{"compound": "Ca3LaRh4Sn8", "space_group": "Cm", "system": "at 2 GPa", "method": "GGA-PBEsol", "DOS within ~0.4 eV of EF [states/eV per atom]": 0.396}
{"compound": "BaCaAl4Se4Te4", "space_group": "C222", "system": "-0.75% uniaxial strain along [010]", "method": "r²SCAN", "V/N [Å^3/atom]": 31}
{"compound": "Cs2GaInI6", "space_group": "P4/mmm", "method": "GGA-PBEsol", "V/N [Å^3/atom]": 41}
{"compound": "Y3IrAl3SnGe", "space_group": "P-6, no. 174", "system": "uniaxial strain ∥ [11-20]: +0.75%", "method": "SOGGA", "DOS within ~0.2 eV of EF [states/eV per atom]": 0.267}